Computed values

compound; symmetry; system; theory; E_vac − E_F [eV]
(110)-oriented tetragonal Y3Ru2Ni surface; P4/mmm, no. 123; thickness t = 9.5 Å; r2SCAN; 3.55
Cu3Al2; R-3m; (10-11) surface, 4.7 Å film; PBEsol; 4.34
TaCu; P4/nmm; (100) surface, 11.1 Å film; HSE03; 4.21
(110)-oriented tetragonal Ba5Ag surface; P4/mmm, no. 123; thickness t = 8.8 Å; r2SCAN; 2.29
VWRu; -; (100)-oriented slab, thickness ≈ 8 Å, Os substituted for the outermost Ru; LDA; 3.83
LuNi; -; (010)-oriented slab, thickness ≈ 8 Å, Sc substituted for the outermost Lu; r2SCAN; 3.72
(100)-oriented tetragonal Ni6SnSe2 surface; I4mm, no. 107; thickness t = 5.5 Å; r2SCAN+rVV10; 4.72
(001)-oriented orthorhombic Ba2IrO3 surface; Immm, no. 71; thickness t = 13.3 Å; r2SCAN; 1.50